Simulation summary

We ran r2SCAN meta-GGA on a (010) slab of magnesium zinc sulfide (MgZn3S4) in Cm, No. 8 (5.8 Å film) and found that its electron affinity is 3.03 eV.

We ran DFT (PBEsol) on Au5Sn4 intermetallic in I4/m, No. 87 and found that its lowest optical phonon at the zone centre (negative if imaginary) is 33.72 cm⁻¹.

When IrAlO4 in I41md is calculated with DFT (PBEsol), the volume is 9.7 Å³/atom.

We ran r2SCAN meta-GGA on C40 VSi2 in P6222 and found that its formation energy is -0.46 eV/atom. Measurements on it find a formation enthalpy of -30 kcal/mol (298 K).

We ran N12 on a neutral indium-on-phosphorus antisite defect in In5NP4 in I-4, No. 82 (30-atom cell, from the pure elements) (remark: doubtful: it includes the strain energy of another functional's geometry) and found that its formation energy is 2.76 eV.

When chromium incorporated on the platinum sublattice (next to 1 S, 2 Se and 3 Te) in Pt2S2SeTe in Cm, No. 8 (1 in 12) is calculated with r2SCAN meta-GGA, the density of states within about 0.4 eV of the Fermi level is 0.166 states/eV per atom, the spin polarisation near the Fermi level is 4.63 %, the net spin moment of the cell is 2.946 μB and the largest spin moment on one atom is 2.933 μB.

When a (101) slab of Ti5Mn4Cu intermetallic in P4/mmm, No. 123 (11.6 Å film) is calculated with DFT (PBEsol), the largest spin moment on one atom is 3.331 μB.

When a neutral germanium-on-tin antisite defect (site 3 of 3) in Sn3GeO8 in Cm, No. 8 (36-atom cell) is calculated with DFT-LDA, the computed widest gap near the Fermi level is 1.714 eV and the computed gap between filled and empty levels is 1.714 eV.

When a neutral native silver interstitial in strontium silver copper germanide (SrAgCuGe2) in I-4m2, No. 119 (25-atom cell, from the pure elements) is calculated with r2SCAN meta-GGA, the formation energy is 1.65 eV.

We ran DFT-LDA on a neutral arsenic-on-gallium antisite defect (site 2 of 2) in In6Ga2As7Sb in Cm, No. 8 (48-atom cell, from the pure elements) (remark: doubtful: it includes the strain energy of another functional's geometry) and found that its formation energy is 1.58 eV.

We ran DFT (PBEsol) on hafnium titanium bismuth antimonide (Hf4Ti8Bi3Sb) in Cm, No. 8 and found that its density of states within about 0.4 eV of the Fermi level is 0.775 states/eV per atom and its energy of mixing from HfTi2Sb and HfTi2Bi in the Cmcm structure is 2.371 meV/atom.

When a (11-20) slab of magnesium zirconium nitride (MgZr2N) in R3m, No. 160 (6.5 Å film) is calculated with r²SCAN+rVV10, the work function is 3.09 eV.

When L10 NiPt in P4/mmm is calculated with PBEsol+DMFT, the largest lasting moment of a d shell in the paramagnet is 0.325 μB and the largest instantaneous moment of a d shell is 1.066 μB.

When a neutral tungsten-on-molybdenum antisite defect (site 1 of 2) in WMoS2Te2 in Pm, No. 6 (24-atom cell, from the pure elements) is calculated with DFT-LDA (remark: doubtful: it includes the strain energy of another functional's geometry), the formation energy is 0.50 eV.

When yttrium incorporated on the praseodymium sublattice in praseodymium ruthenium phosphide (PrRu2P2) in I4/mmm, No. 139 (1 in 5) is calculated with DFT (PBEsol), the substitution energy is -0.16 eV.

We ran r2SCAN meta-GGA on a neutral Ta vacancy in SrTaNO2 in P4mm (30-atom cell) (remark: doubtful: the moment doesn't fit the electron count, so bands are partly filled on this k-mesh) and found that its computed widest gap near the Fermi level is 1.124 eV and its computed gap between filled and empty levels is 0.000 eV. Experiment gives undoped SrTaNO2 (perovskite, I4/mcm) a band gap of 2.2 eV.

When zinc iridium fluoride (ZnIrF6) in R-3, No. 148 is calculated with r2SCAN meta-GGA, the computed widest gap near the Fermi level is 2.094 eV and the computed gap between filled and empty levels is 0.482 eV.

When silicon incorporated on the aluminum sublattice (site 4 of 4) in Ga4Al4As7Sb in Cm, No. 8 (1 in 8) is calculated with HSE06 hybrid DFT, the computed widest gap near the Fermi level is 0.699 eV and the computed gap between filled and empty levels is 0.000 eV.

We ran vdW-DF2 on a neutral As-on-In antisite in La5In2As in I4/mcm (32-atom cell) and found that its density of states within about 0.4 eV of the Fermi level is 1.081 states/eV per atom.

When a neutral Bi vacancy in Zr6RuBi2 in P31m (27-atom cell, from the pure elements) is calculated with SevenNet-l3i5 (machine-learned potential), the formation energy is 2.40 eV.

We ran r2SCAN meta-GGA on the (010) surface of Ti2Mo3Si4 in P21/c (13.2 Å film) and found that its work function is 4.02 eV.

We ran BEEF-vdW on a (110) slab of yttrium nickel fluoride (YNiF5) in C2/c, No. 15 (10.1 Å film) (remark: not the ground state) and found that its electron affinity is 6.55 eV.

We ran HSE06 hybrid DFT on magnesium zinc titanium oxide (MgZnTi2O6) in R3, No. 146 and found that its volume is 10.3 Å³/atom.

We ran TM on thallium incorporated on the indium sublattice (site 1 of 2) in indium tin antimonide (InSnSb) in R3m, No. 160 (1 in 8) and found that its density of states within about 0.4 eV of the Fermi level is 0.422 states/eV per atom.